Sr2Au4Ge3As (space group P-4m2) | r²SCAN | lattice parameter a 4.517 Å | lattice constant c 10.65 Å